[HISS+SOC] CaGeSeO6 (P312): effective mass of electrons = 0.57 m_e